PBEsol run on CoZrSi (space group P21/m), (010)-oriented surface, 3.8-Å-thick slab finished: DOS near E_F (about ±0.2 eV) = 0.823 states/eV per atom
rVV10 run on V2Sn3Se10 (space group C2/m), sheet, 1 layer finished: DOS near E_F (about ±0.2 eV) = 0.410 states/eV per atom, spin polarisation near the Fermi level = 59.99 %, largest atomic spin magnetic moment = 0.908 Bohr magnetons
PBEsol run on Zn2PtZr (space group F-43m), (110)-oriented surface, 8.9-Å-thick slab finished: DOS near E_F (about ±0.2 eV) = 0.752 states/eV per atom
WC run on Ni3CaSr (space group P3m1), (11-20)-oriented surface, 8.0-Å-thick slab finished: DOS near E_F (about ±0.2 eV) = 1.122 states/eV per atom
r2SCAN+rVV10 run on SnAg3 (space group P63/mmc) finished: DOS near E_F (about ±0.2 eV) = 0.263 states/eV per atom
PBEsol run on CuNiRu (space group Imm2), (010)-oriented surface, 3.6-Å-thick slab finished: DOS near E_F (about ±0.2 eV) = 1.351 states/eV per atom, spin polarisation near the Fermi level = -27.81 %, largest atomic spin magnetic moment = 0.631 Bohr magnetons
vdW-DF3-opt1 run on Zn3Cu2Sc2 (space group C2/m), (100)-oriented surface, 8.3-Å-thick slab finished: DOS near E_F (about ±0.2 eV) = 0.806 states/eV per atom
PBEsol+D3 run on AgAu2 (space group I4/mmm), (001)-oriented surface, 12.3-Å-thick slab (remark: doubtful: the k-mesh, or the interpolation on it, may be too coarse) finished: DOS near E_F (about ±0.2 eV) = 0.300 states/eV per atom
r²SCAN run on Zn2Lu (space group Imma), (110)-oriented surface, 5.5-Å-thick slab finished: DOS near E_F (about ±0.2 eV) = 0.713 states/eV per atom
PBEsol run on Pd2BaGe (space group P63/mmc), (11-20)-oriented surface, 8.8-Å-thick slab (remark: doubtful) finished: DOS near E_F (about ±0.2 eV) = 0.837 states/eV per atom
r²SCAN run on Pt2RhRu3 (space group P3m1) finished: DOS near E_F (about ±0.2 eV) = 1.037 states/eV per atom
HISS run on Sn2Ir, (311)-cut slab, thickness ≈ 8 Å finished: DOS near E_F (about ±0.2 eV) = 0.563 states/eV per atom
r²SCAN run on RhNbBaAs2 (space group I-4m2) finished: DOS near E_F (about ±0.2 eV) = 0.735 states/eV per atom
PBEsol run on Cu2AuRh (space group P4/mmm), (110)-oriented surface, 5.8-Å-thick slab finished: DOS near E_F (about ±0.2 eV) = 1.208 states/eV per atom
HISS run on BiIn3Ba (space group I4mm), (100)-oriented surface, 7.3-Å-thick slab (remark: doubtful: the cells may differ in a second way, such as a distortion that only some of them made, so their differences needn't come from the stated change) finished: DOS near E_F (about ±0.2 eV) = 0.369 states/eV per atom
r²SCAN run on AlTiN2 (space group R-3m), (11-20)-oriented surface, 4.3-Å-thick slab finished: DOS near E_F (about ±0.2 eV) = 0.553 states/eV per atom
vdW-DF2 run on AgIn5, (110) film, about 9 Å thick, with Ga for the outermost In finished: DOS near E_F (about ±0.2 eV) = 0.409 states/eV per atom
PBEsol run on ordered Ge0.5Si2.5C (space group P3m1), (11-20)-oriented surface, 6.7-Å-thick slab finished: DOS near E_F (about ±0.2 eV) = 0.112 states/eV per atom
PBEsol run on V3Ti (space group Cmcm), (001)-oriented surface, 4.2-Å-thick slab finished: DOS near E_F (about ±0.2 eV) = 1.211 states/eV per atom
PBEsol run on W6Ag (space group R-3) finished: DOS near E_F (about ±0.2 eV) = 0.582 states/eV per atom
HSE06 run on Al4CuNi2 (space group R-3m), (11-20)-oriented surface, 8.1-Å-thick slab finished: DOS near E_F (about ±0.2 eV) = 0.377 states/eV per atom
HSE06 run on Ag8Au, (110)-cut slab, ~12 Å slab cut parallel to {100} of the cubic parent structure, with In occupying the outermost Ag sites finished: DOS near E_F (about ±0.2 eV) = 0.320 states/eV per atom
MS1 run on AlCo2Mo (space group P4/mmm), (110)-oriented surface, 7.6-Å-thick slab finished: DOS near E_F (about ±0.2 eV) = 0.849 states/eV per atom
PBEsol run on Rh2Ta, (001)-cut slab, thickness ≈ 12 Å finished: DOS near E_F (about ±0.2 eV) = 0.550 states/eV per atom